Computed values

- CaSnP$_4$O$_{12}$ (C2/c): HSE06 theoretical band gap 5.43 eV
- RbLaTeCl$_2$ (Cmcm): r²SCAN+rVV10 theoretical band gap 1.59 eV
- MnNbOF5·4H2O (P21): HSE06 theoretical band gap 3.57 eV
- Ni$_2$ScSbO$_6$ (R3): GW (G0W0@r²SCAN) theoretical band gap 3.92 eV
- C$_{11}$H$_{14}$N$_4$O$_7$ (P$\bar{1}$): HSE06 theoretical band gap 2.80 eV
- BaRuIrP2 (I-4m2): r²SCAN theoretical band gap 0.00 eV
- Rb2AgInCl6 double perovskite (Fm-3m): r²SCAN+rVV10 theoretical band gap 1.51 eV
- Ra$_2$CmTaO$_6$ (Fm$\bar{3}$m): r²SCAN theoretical band gap 2.77 eV
- Na5FeCl8 (Cmmm): HSE06 theoretical band gap 3.24 eV
- NaIrF$_6$ (C2/m): HSE06 theoretical band gap 1.99 eV
- H$_2$I$_3$ (Fdd2): HSE06 theoretical band gap 0.00 eV
- RbPbSb (P6$_3$mc): r²SCAN+rVV10 theoretical band gap 0.55 eV
- Ti$_6$SnBi$_2$ (P$\bar{6}$2m): r²SCAN theoretical band gap 0.00 eV
- La$_4$Cu$_3$O$_4$S$_4$ (I$\bar{4}$2m): r²SCAN theoretical band gap 0.00 eV
- CuMn$_2$O$_6$ (P$\bar{3}$1m): HSE06 theoretical band gap 1.22 eV
- FeIn$_2$Se$_4$ (I$\bar{4}$2m): HSE06 theoretical band gap 1.79 eV
- LaCrIrO6 (P-31c): HSE06 theoretical band gap 1.28 eV
- AgAl$_5$ (P$\bar{3}$m1): r²SCAN theoretical band gap 0.00 eV
- Sr$_2$MgTcO$_6$ (Fm$\bar{3}$m): HSE06 theoretical band gap 1.04 eV
- Rb2Te3 (Immm): HSE06 theoretical band gap 1.25 eV
- Y$_6$ZnS$_4$ (Cmcm): HSE06 theoretical band gap 0.00 eV
- KLiNpBr$_5$ (C2/c): r²SCAN+U theoretical band gap 2.68 eV
- MgMnScS4 (C2/c): HSE06 theoretical band gap 1.23 eV
- (ClO$_2$)NbF$_6$ (Pmmn): HSE06 theoretical band gap 4.37 eV